With DFT-r2SCAN, we obtain for NaVB₂O₆ (Cmc2₁) a formation energy of -2.48 eV per atom.